Relaxed structures from a DFT study of the ligand transfer F* + TiCl4 → Cl* + TiFCl3, which hands Cl to a top Ca atom (originally bonded to 7 F) on CaF2(111)

They can include metastable forms and reference structures, such as a clean host or a free molecule. Learned potentials proposed many of the starting structures, and made any amorphous part.

A slab (Ca36Cl4F72Ti), relaxed in r2SCAN+rVV10 with the first 24 atoms held:
113
Lattice="13.2681 0 0 6.634 11.4905 0 0 0 25" pbc="T T F"
F -0.001 0 6.001
F 6.634 0 6
F 3.317 1.915 6
F 9.951 1.915 6.002
F 6.633 3.83 6.001
F 13.267 3.83 6.002
F 3.317 5.744 6
F 9.951 5.745 6
F 6.634 7.66 6.001
F 13.268 7.66 6.001
F 9.951 9.575 6.001
F 16.585 9.576 6.002
Ca 2.211 -0.001 6.802
Ca 8.845 0 6.802
Ca 5.528 1.914 6.802
Ca 12.162 1.915 6.802
Ca 2.211 3.83 6.802
Ca 8.845 3.83 6.802
Ca 5.528 5.745 6.802
Ca 12.162 5.745 6.802
Ca 8.845 7.66 6.802
Ca 15.479 7.66 6.802
Ca 5.528 9.575 6.802
Ca 12.162 9.575 6.802
F 11.054 0 7.587
F 1.107 1.912 7.587
F 7.742 1.92 7.591
F 4.425 3.828 7.587
F 11.057 3.832 7.587
F 7.741 5.747 7.587
F 14.376 5.74 7.591
F 11.06 7.667 7.602
F 17.688 7.659 7.586
F 7.733 9.575 7.591
F 14.365 9.575 7.602
F 11.06 11.483 7.602
F 5.527 1.905 9.133
F 12.162 1.915 9.128
F 2.221 3.812 9.135
F 8.855 3.847 9.136
F 5.528 5.745 9.128
F 12.161 5.755 9.133
F 8.854 7.663 9.133
F 15.471 7.666 9.133
F 18.776 9.575 9.136
F 8.854 11.486 9.133
F 15.471 11.484 9.133
F 12.162 9.575 9.159
Ca 11.048 0.001 9.915
Ca 1.108 1.907 9.915
Ca 7.743 1.921 9.916
Ca 4.428 3.823 9.915
Ca 11.062 3.836 9.915
Ca 14.377 5.738 9.915
Ca 7.742 5.753 9.915
Ca 17.682 7.659 9.915
Ca 7.732 9.575 9.916
Ca 11.065 7.675 9.951
Ca 14.356 9.575 9.95
Ca 11.065 11.475 9.95
F 6.646 0.02 10.733
F 3.338 1.878 10.734
F 9.948 1.915 10.692
F 6.635 3.828 10.691
F 13.269 3.831 10.691
F 16.583 5.744 10.691
F 9.972 5.782 10.735
F 13.28 7.639 10.733
F 6.634 7.662 10.692
F 9.926 9.574 10.732
F 16.542 9.575 10.735
F 6.635 11.488 10.691
F 11.069 0.004 12.226
F 14.364 1.923 12.226
F 4.42 3.842 12.226
F 11.055 3.817 12.225
F 7.73 5.736 12.226
F 4.434 7.656 12.225
F 7.758 1.947 12.251
F 14.392 5.713 12.251
F 11.114 7.759 12.341
F 7.703 9.575 12.251
F 14.259 9.575 12.341
F 11.113 11.391 12.34
Ca 13.243 0.008 13.03
Ca 3.316 1.916 13.043
Ca 9.97 1.931 13.03
Ca 13.273 3.805 13.03
Ca 6.638 3.854 13.03
Ca 3.336 5.728 13.03
Ca 9.949 5.743 13.044
Ca 6.609 7.651 13.03
Ca 16.587 9.575 13.044
Ca 6.687 0.092 13.082
Ca 13.321 7.567 13.081
Ca 9.844 9.575 13.083
F 2.168 0.04 13.776
F 8.902 0.016 13.776
F 12.162 1.914 13.833
F 5.514 1.972 13.777
F 2.22 3.814 13.829
F 8.855 3.846 13.829
F 5.528 5.745 13.832
F 12.149 5.687 13.776
F 8.802 7.618 13.777
F 15.536 7.642 13.777
F 18.778 9.575 13.829
F 12.16 9.577 14.229
Cl 6.646 0.014 16.064
Cl 13.275 7.643 16.061
Cl 9.932 9.574 16.064
Ti 12.162 9.575 16.24
Cl 12.162 9.574 18.445

A slab (Ca36Cl4F72Ti), relaxed in r2SCAN+rVV10 with the first 24 atoms held:
113
Lattice="13.2681 0 0 6.634 11.4905 0 0 0 25" pbc="T T F"
F -0.001 0 6.001
F 6.634 0 6
F 3.317 1.915 6
F 9.951 1.915 6.002
F 6.633 3.83 6.001
F 13.267 3.83 6.002
F 3.317 5.744 6
F 9.951 5.745 6
F 6.634 7.66 6.001
F 13.268 7.66 6.001
F 9.951 9.575 6.001
F 16.585 9.576 6.002
Ca 2.211 -0.001 6.802
Ca 8.845 0 6.802
Ca 5.528 1.914 6.802
Ca 12.162 1.915 6.802
Ca 2.211 3.83 6.802
Ca 8.845 3.83 6.802
Ca 5.528 5.745 6.802
Ca 12.162 5.745 6.802
Ca 8.845 7.66 6.802
Ca 15.479 7.66 6.802
Ca 5.528 9.575 6.802
Ca 12.162 9.575 6.802
F 11.058 0.003 7.589
F 1.105 1.907 7.588
F 7.739 1.918 7.587
F 4.418 3.833 7.586
F 11.062 3.837 7.602
F 7.732 5.744 7.588
F 14.37 5.744 7.601
F 11.061 7.655 7.601
F 17.685 7.658 7.588
F 7.742 9.573 7.589
F 14.375 9.579 7.588
F 11.062 11.486 7.588
F 8.855 0.019 9.135
F 5.527 1.916 9.127
F 12.164 1.925 9.134
F 8.853 3.837 9.136
F 15.472 3.833 9.131
F 5.508 5.745 9.134
F 8.853 7.654 9.133
F 15.47 7.657 9.134
F 5.526 9.573 9.126
F 12.165 9.566 9.133
F 8.858 11.472 9.137
F 12.163 5.744 9.155
Ca 11.062 0.008 9.919
Ca 1.11 1.903 9.913
Ca 7.744 1.927 9.918
Ca 4.41 3.831 9.918
Ca 11.063 3.842 9.944
Ca 7.727 5.747 9.913
Ca 14.363 5.744 9.943
Ca 11.063 7.65 9.944
Ca 17.68 7.662 9.919
Ca 7.747 9.565 9.919
Ca 14.379 9.587 9.912
Ca 11.063 11.482 9.919
F 6.638 0.008 10.692
F 3.32 1.91 10.691
F 9.973 1.953 10.739
F 6.623 3.831 10.692
F 13.281 3.811 10.73
F 9.929 5.748 10.733
F 16.544 5.746 10.74
F 6.626 7.66 10.692
F 13.278 7.679 10.73
F 9.974 9.539 10.74
F 16.588 9.582 10.692
F 6.636 11.482 10.692
F 11.059 0.004 12.235
F 1.129 1.876 12.235
F 7.741 1.923 12.233
F 4.415 3.828 12.235
F 7.696 5.746 12.236
F 17.686 7.661 12.235
F 7.743 9.571 12.235
F 14.395 9.615 12.235
F 11.06 11.488 12.235
F 11.107 3.92 12.327
F 14.273 5.745 12.323
F 11.108 7.574 12.327
Ca 6.651 0.032 13.027
Ca 3.334 1.886 13.027
Ca 6.598 3.829 13.026
Ca 6.599 7.662 13.028
Ca 16.602 9.603 13.027
Ca 6.647 11.46 13.027
Ca 9.963 1.936 13.066
Ca 13.317 3.748 13.059
Ca 9.854 5.745 13.061
Ca 16.563 5.746 13.067
Ca 13.316 7.744 13.06
Ca 9.961 9.558 13.069
F 8.861 0.031 13.832
F 5.527 1.915 13.828
F 12.196 1.865 13.778
F 2.238 3.778 13.778
F 8.781 3.834 13.777
F 5.496 5.747 13.831
F 8.786 7.658 13.781
F 15.506 7.714 13.779
F 5.529 9.575 13.826
F 12.197 9.63 13.777
F 8.862 11.463 13.833
F 12.172 5.756 14.173
Cl 11.04 3.847 15.979
Cl 14.377 5.732 15.999
Cl 11.073 7.678 15.993
Ti 12.164 5.752 16.223
Cl 12.156 5.744 18.426

A slab (Ca36Cl4F72Ti), relaxed in r2SCAN+rVV10 with the first 24 atoms held:
113
Lattice="13.2681 0 0 6.634 11.4905 0 0 0 25" pbc="T T F"
F -0.001 0 6.001
F 6.634 0 6
F 3.317 1.915 6
F 9.951 1.915 6.002
F 6.633 3.83 6.001
F 13.267 3.83 6.002
F 3.317 5.744 6
F 9.951 5.745 6
F 6.634 7.66 6.001
F 13.268 7.66 6.001
F 9.951 9.575 6.001
F 16.585 9.576 6.002
Ca 2.211 -0.001 6.802
Ca 8.845 0 6.802
Ca 5.528 1.914 6.802
Ca 12.162 1.915 6.802
Ca 2.211 3.83 6.802
Ca 8.845 3.83 6.802
Ca 5.528 5.745 6.802
Ca 12.162 5.745 6.802
Ca 8.845 7.66 6.802
Ca 15.479 7.66 6.802
Ca 5.528 9.575 6.802
Ca 12.162 9.575 6.802
F 11.053 0.001 7.586
F 1.111 1.905 7.597
F 7.738 1.917 7.584
F 4.423 3.833 7.587
F 11.059 3.835 7.6
F 7.736 5.746 7.588
F 14.368 5.744 7.596
F 11.062 7.649 7.602
F 17.688 7.662 7.585
F 7.743 9.578 7.594
F 14.375 9.58 7.588
F 11.053 11.489 7.594
F 8.838 0.016 9.136
F 5.525 1.912 9.127
F 12.163 1.923 9.132
F 8.851 3.833 9.13
F 15.472 3.831 9.131
F 5.521 5.757 9.133
F 8.851 7.66 9.132
F 15.471 7.656 9.129
F 5.532 9.577 9.127
F 12.157 9.568 9.132
F 12.171 5.732 9.158
F 8.854 11.474 9.153
Ca 11.05 0.006 9.906
Ca 1.114 1.899 9.929
Ca 7.734 1.923 9.913
Ca 4.421 3.838 9.908
Ca 11.065 3.838 9.948
Ca 14.368 5.739 9.941
Ca 7.736 5.751 9.914
Ca 11.068 7.635 9.941
Ca 17.686 7.668 9.913
Ca 7.747 9.576 9.932
Ca 14.369 9.58 9.912
Ca 11.051 11.484 9.933
F 13.243 0.002 10.699
F 3.329 1.936 10.703
F 9.963 1.948 10.721
F 6.634 3.835 10.686
F 13.291 3.787 10.742
F 9.928 5.742 10.722
F 16.561 5.75 10.715
F 6.646 7.681 10.714
F 13.278 7.675 10.72
F 9.983 9.519 10.739
F 16.579 9.575 10.68
F 13.242 11.488 10.712
F 7.726 1.909 12.217
F 4.446 3.86 12.227
F 7.704 5.744 12.241
F 4.427 7.669 12.221
F 14.392 9.601 12.237
F 17.645 11.479 12.221
F 4.343 0.009 12.267
F 1.162 1.823 12.283
F 11.101 3.913 12.321
F 14.31 5.743 12.293
F 11.121 7.538 12.336
F 7.769 9.647 12.263
Ca 6.622 0.022 13.039
Ca 9.923 1.917 13.035
Ca 3.38 1.981 13.048
Ca 6.623 3.84 13.029
Ca 16.595 5.768 13.037
Ca 6.616 7.682 13.044
Ca 16.577 9.588 13.026
Ca 19.81 11.466 13.04
Ca 13.335 3.727 13.074
Ca 9.841 5.721 13.081
Ca 13.341 7.723 13.065
Ca 9.999 9.488 13.055
F 8.829 0.014 13.829
F 5.553 1.939 13.811
F 12.118 1.874 13.75
F 8.798 3.786 13.792
F 2.262 3.851 13.779
F 5.52 5.765 13.829
F 8.805 7.666 13.766
F 15.528 7.678 13.794
F 12.182 9.601 13.753
F 18.759 9.566 13.811
F 12.272 5.715 14.086
Cl 8.846 11.481 14.652
F 10.252 5.723 15.468
Cl 13.143 3.833 16.111
Ti 11.952 5.718 16.075
Cl 13.14 7.606 16.101
Cl 11.374 5.72 18.197

A slab (Ca36Cl4F72Ti), relaxed in r2SCAN+rVV10 with the first 24 atoms held:
113
Lattice="13.2681 0 0 6.634 11.4905 0 0 0 25" pbc="T T F"
F -0.001 0 6.001
F 6.634 0 6
F 3.317 1.915 6
F 9.951 1.915 6.002
F 6.633 3.83 6.001
F 13.267 3.83 6.002
F 3.317 5.744 6
F 9.951 5.745 6
F 6.634 7.66 6.001
F 13.268 7.66 6.001
F 9.951 9.575 6.001
F 16.585 9.576 6.002
Ca 2.211 -0.001 6.802
Ca 8.845 0 6.802
Ca 5.528 1.914 6.802
Ca 12.162 1.915 6.802
Ca 2.211 3.83 6.802
Ca 8.845 3.83 6.802
Ca 5.528 5.745 6.802
Ca 12.162 5.745 6.802
Ca 8.845 7.66 6.802
Ca 15.479 7.66 6.802
Ca 5.528 9.575 6.802
Ca 12.162 9.575 6.802
F 4.414 0.001 7.594
F 1.112 1.915 7.598
F 7.738 1.913 7.585
F 4.427 3.835 7.586
F 11.058 3.826 7.585
F 7.743 5.741 7.589
F 14.375 5.746 7.583
F 4.427 7.668 7.601
F 11.057 7.655 7.585
F 7.736 9.58 7.605
F 14.367 9.575 7.588
F 17.688 11.483 7.601
F 5.525 1.915 9.127
F 12.164 1.901 9.131
F 2.222 3.843 9.134
F 8.853 3.814 9.131
F 12.17 5.73 9.129
F 5.535 5.768 9.135
F 8.838 7.668 9.13
F 15.487 7.663 9.128
F 12.143 9.578 9.132
F 15.469 11.487 9.135
F 5.534 9.578 9.156
F 8.837 11.485 9.152
Ca 4.406 0.002 9.932
Ca 1.114 1.91 9.931
Ca 7.734 1.91 9.915
Ca 4.434 3.847 9.908
Ca 11.062 3.815 9.913
Ca 7.747 5.746 9.916
Ca 14.381 5.746 9.909
Ca 11.054 7.648 9.906
Ca 17.702 7.683 9.95
Ca 14.358 9.575 9.913
Ca 17.684 11.476 9.939
Ca 7.733 9.581 9.958
F 6.602 0.001 10.715
F 13.25 0.015 10.744
F 3.329 1.94 10.702
F 9.961 1.883 10.721
F 6.64 3.836 10.687
F 13.282 3.798 10.706
F 9.95 5.737 10.682
F 3.341 5.787 10.722
F 13.27 7.657 10.679
F 9.933 9.552 10.732
F 16.557 9.574 10.719
F 6.658 7.665 10.75
F 7.729 1.924 12.223
F 11.054 3.832 12.216
F 4.446 3.86 12.223
F 7.761 5.723 12.244
F 14.364 5.725 12.206
F 11.084 7.615 12.217
F 14.328 9.578 12.236
F 4.349 0.004 12.269
F 1.164 1.868 12.289
F 17.748 7.763 12.333
F 17.689 11.413 12.321
F 7.7 9.632 12.351
Ca 6.589 0.006 13.046
Ca 9.925 1.914 13.039
Ca 3.379 2.012 13.047
Ca 6.655 3.83 13.03
Ca 13.286 3.84 13.031
Ca 9.978 5.702 13.026
Ca 3.331 5.769 13.033
Ca 13.257 7.627 13.018
Ca 13.216 0.078 13.089
Ca 6.702 7.599 13.097
Ca 10.003 9.486 13.053
Ca 16.447 9.571 13.078
F 15.424 7.602 13.75
F 8.78 0.035 13.8
F 5.553 1.944 13.809
F 12.132 1.979 13.752
F 8.855 3.814 13.83
F 15.499 3.879 13.803
F 5.532 5.722 13.791
F 12.174 5.72 13.827
F 8.915 7.603 13.771
F 12.171 9.544 13.802
F 18.8 9.623 14.118
Cl 2.286 0.007 14.644
F 16.737 9.349 15.457
Cl 6.659 7.87 16.073
Ti 18.402 9.524 16.116
Cl 12.428 0.128 16.271
Cl 17.81 9.202 18.21

A slab (Ca36ClF71), relaxed in r2SCAN+rVV10 with the first 24 atoms held:
108
Lattice="13.2681 0 0 6.634 11.4905 0 0 0 25" pbc="T T F"
F -0.001 0 6.001
F 6.634 0 6
F 3.317 1.915 6
F 9.951 1.915 6.002
F 6.633 3.83 6.001
F 13.267 3.83 6.002
F 3.317 5.744 6
F 9.951 5.745 6
F 6.634 7.66 6.001
F 13.268 7.66 6.001
F 9.951 9.575 6.001
F 16.585 9.576 6.002
Ca 2.211 -0.001 6.802
Ca 8.845 0 6.802
Ca 5.528 1.914 6.802
Ca 12.162 1.915 6.802
Ca 2.211 3.83 6.802
Ca 8.845 3.83 6.802
Ca 5.528 5.745 6.802
Ca 12.162 5.745 6.802
Ca 8.845 7.66 6.802
Ca 15.479 7.66 6.802
Ca 5.528 9.575 6.802
Ca 12.162 9.575 6.802
F 4.417 -0.001 7.598
F 11.052 0 7.591
F 1.109 1.91 7.598
F 7.738 1.915 7.589
F 4.425 3.834 7.591
F 11.056 3.829 7.589
F 7.741 5.746 7.589
F 14.375 5.744 7.589
F 4.422 7.661 7.589
F 11.059 7.656 7.59
F 7.742 9.579 7.598
F 14.372 9.575 7.589
F 8.829 0 9.135
F 5.525 1.913 9.133
F 12.165 1.913 9.133
F 2.211 3.826 9.133
F 8.845 3.829 9.131
F 12.17 5.732 9.136
F 5.536 5.758 9.135
F 8.845 7.664 9.133
F 15.479 7.66 9.131
F 5.531 9.577 9.133
F 12.159 9.577 9.133
F 2.211 -0.001 9.153
Ca 4.412 0 9.94
Ca 11.045 0 9.915
Ca 1.111 1.906 9.94
Ca 7.732 1.916 9.921
Ca 4.428 3.839 9.915
Ca 11.059 3.823 9.921
Ca 14.378 5.739 9.921
Ca 7.744 5.751 9.921
Ca 11.062 7.65 9.915
Ca 17.693 7.667 9.921
Ca 7.745 9.583 9.94
Ca 14.366 9.574 9.921
F 6.606 -0.001 10.731
F 13.242 0 10.721
F 3.33 1.937 10.721
F 9.945 1.915 10.702
F 6.637 3.835 10.701
F 13.282 3.805 10.73
F 3.32 5.75 10.701
F 9.953 5.74 10.701
F 6.647 7.683 10.73
F 13.271 7.656 10.701
F 9.964 9.552 10.721
F 16.579 9.575 10.701
F 7.735 1.918 12.243
F 11.056 3.826 12.244
F 4.445 3.868 12.249
F 7.745 5.747 12.244
F 14.378 5.742 12.243
F 11.079 7.62 12.249
F 17.69 7.665 12.243
F 14.37 9.572 12.244
F 17.646 11.489 12.248
F 4.348 0 12.293
F 1.143 1.85 12.293
F 7.776 9.639 12.293
Ca 9.925 1.918 13.039
Ca 6.649 3.85 13.039
Ca 9.96 5.72 13.038
Ca 16.595 5.769 13.039
Ca 13.284 7.638 13.039
Ca 16.559 9.572 13.038
Ca 6.616 -0.001 13.055
Ca 13.17 -0.001 13.06
Ca 3.365 1.999 13.06
Ca 13.277 3.814 13.054
Ca 6.643 7.676 13.054
Ca 10 9.49 13.06
F 8.819 0 13.84
F 5.554 1.942 13.818
F 12.125 1.923 13.817
F 8.845 3.829 13.838
F 15.49 3.866 13.818
F 12.177 5.723 13.841
F 5.541 5.767 13.84
F 8.856 7.623 13.818
F 15.479 7.659 13.839
F 12.188 9.547 13.817
F 18.759 9.566 13.818
Cl 2.211 -0.001 14.667
